Computed values

| crystal | system | functional | remark | result |
|---|---|---|---|---|
| isolated Na⁰–Ta⁰ atom pair | ΔE = E_pair − ΣE_atom, lowest electronic state identified | scalar-relativistic LDA | not checked against measurements | interaction energy at a separation of 0.25 Å 7650.8 eV; interaction energy at a separation of 0.3 Å 4887.5 eV; interaction energy at a separation of 0.35 Å 3239.2 eV; interaction energy at a separation of 0.4 Å 2237.3 eV; interaction energy at a separation of 0.45 Å 1595.0 eV; interaction energy at a separation of 0.5 Å 1158.7 eV |
| isolated Sb⁰–Xe⁰ atom pair | ΔE = E_pair − ΣE_atom, lowest electronic state identified | scalar-relativistic PBE0 | not checked against measurements | interaction energy at a separation of 0.8 Å 789.5 eV; interaction energy at a separation of 0.9 Å 505.3 eV; interaction energy at a separation of 1 Å 326.4 eV; interaction energy at a separation of 1.1 Å 215.8 eV; interaction energy at a separation of 1.2 Å 146.7 eV; interaction energy at a separation of 1.3 Å 102.1 eV |
| isolated Ru⁰–Pd⁰ atom pair | ΔE = E_pair − ΣE_atom, lowest electronic state identified | scalar-relativistic MP2 | not checked against measurements; less sure, as one determinant describes the pair poorly | interaction energy at a separation of 1.5 Å 15.70 eV; interaction energy at a separation of 1.8 Å 1.744 eV; interaction energy at a separation of 2 Å -0.808 eV; interaction energy at a separation of 2.2 Å -1.523 eV |
| isolated S⁰–Se⁰ atom pair | ΔE = E_pair − ΣE_atom, lowest electronic state identified | scalar-relativistic LDA | not checked against measurements | interaction energy at a separation of 1.8 Å -4.296 eV; interaction energy at a separation of 2 Å -5.309 eV |
| an isolated pair of neutral F atoms | lowest electronic state found, relative to the separate atoms | scalar-relativistic LDA | not checked against measurements | interaction energy at a separation of 0.07 Å 10520.5 eV; interaction energy at a separation of 0.1 Å 6245.5 eV; interaction energy at a separation of 0.125 Å 4372.3 eV; interaction energy at a separation of 0.15 Å 3210.3 eV; interaction energy at a separation of 0.2 Å 1927.3 eV; interaction energy at a separation of 0.25 Å 1260.8 eV |
| an isolated pair of neutral Cs and Os atoms | lowest electronic state found, relative to the separate atoms | scalar-relativistic ωB97M-V | not checked against measurements; lacks spin-orbit coupling, which matters here | interaction energy at a separation of 1.2 Å 136.8 eV; interaction energy at a separation of 1.3 Å 88.70 eV; interaction energy at a separation of 1.4 Å 57.35 eV; interaction energy at a separation of 1.5 Å 37.07 eV; interaction energy at a separation of 1.6 Å 23.44 eV; interaction energy at a separation of 1.8 Å 8.722 eV |
| isolated Sc⁰–Bi⁰ atom pair | ΔE = E_pair − ΣE_atom, lowest electronic state identified | scalar-relativistic ωB97M-V | not checked against measurements | interaction energy at a separation of 0.3 Å 9838.7 eV; interaction energy at a separation of 0.35 Å 6607.6 eV; interaction energy at a separation of 0.4 Å 4545.8 eV; interaction energy at a separation of 0.45 Å 3224.7 eV; interaction energy at a separation of 0.5 Å 2358.5 eV; interaction energy at a separation of 0.6 Å 1331.8 eV |
| isolated Ne⁰–Hg⁰ atom pair | ΔE = E_pair − ΣE_atom, lowest electronic state identified | scalar-relativistic r2SCAN | not checked against measurements | interaction energy at a separation of 0.6 Å 682.5 eV; interaction energy at a separation of 0.7 Å 401.8 eV; interaction energy at a separation of 0.8 Å 246.8 eV; interaction energy at a separation of 0.9 Å 156.4 eV; interaction energy at a separation of 1 Å 101.6 eV; interaction energy at a separation of 1.1 Å 66.70 eV |